Computed values

O-covered Mo(110) prepared by dosing 300 L of O₂ at 200 K by kinetic Monte Carlo on PET-MAD (a learned potential) => atomic oxygen coverage Θ 0.90 ML
O-covered Ru(0001) prepared by dosing 30 L of O₂ at 400 K by kinetic Monte Carlo on r2SCAN (our DFT code) => atomic oxygen coverage Θ 0.47 ML
oxygen on a monolayer of Rh on Pt(111), after 3 L of O2 at 350 K by kinetic Monte Carlo on PET-MAD (a learned potential) => atomic oxygen coverage Θ 0.53 ML
oxygen on the Au(111)-supported Pd monolayer following 1000 L O₂ exposure at 350 K by kinetic Monte Carlo on the mean of r2SCAN and BEEF-vdW => atomic oxygen coverage Θ 0.25 ML
O-covered Nb(110) prepared by dosing 300 L of O₂ at 600 K by kinetic Monte Carlo on r2SCAN (our DFT code) => atomic oxygen coverage Θ 0.99 ML
oxygen on the W(110)-supported Mo monolayer following 3 L O₂ exposure at 350 K by kinetic Monte Carlo on the mean of r2SCAN and BEEF-vdW => atomic oxygen coverage Θ 0.30 ML
O-covered Rh(111) prepared by dosing 30 L of O₂ at 600 K by kinetic Monte Carlo on r2SCAN (VASP, hop ceiling: 10) => atomic oxygen coverage Θ 0.41 ML
oxygen on the Ru(0001)-supported Pd monolayer following 1 L O₂ exposure at 450 K by kinetic Monte Carlo on the mean of r2SCAN and BEEF-vdW => atomic oxygen coverage Θ 0.00 ML
O-covered Zr(0001) prepared by dosing 10 L of O₂ at 450 K by kinetic Monte Carlo on PET-MAD (a learned potential) => atomic oxygen coverage Θ 0.82 ML
oxygen on the Ru(0001)-supported Pt monolayer following 300 L O₂ exposure at 600 K by kinetic Monte Carlo on the mean of r2SCAN and BEEF-vdW => atomic oxygen coverage Θ 0.00 ML
O-covered Ti(0001) prepared by dosing 1.5 L of O₂ at 350 K by kinetic Monte Carlo on BEEF-vdW (VASP) => atomic oxygen coverage Θ 0.33 ML
oxygen on W(110), after 10 L of O2 at 300 K by kinetic Monte Carlo on r2SCAN (our DFT code) => atomic oxygen coverage Θ 0.26 ML
oxygen on the Ir(111)-supported Rh monolayer following 1000 L O₂ exposure at 250 K by kinetic Monte Carlo on the mean of r2SCAN and BEEF-vdW => atomic oxygen coverage Θ 0.51 ML
oxygen on Pd(111), after 1 L of O2 at 700 K by kinetic Monte Carlo on PET-MAD (a learned potential) => atomic oxygen coverage Θ 0.23 ML